Within HSE06 on r2SCAN geometries, Ga_Si at the perfect screw dislocation in Si [Fd3̄m] (Burgers vector 1/2⟨110⟩, line along ⟨110⟩, core structure: glide set, reconstructed with a double period, one defect per 15.4 Å of line) (remark: the same calculation in r2SCAN missed its lab check) is found to have a binding energy to the dislocation in charge state -1 (positive = attractive) of 0.27 eV.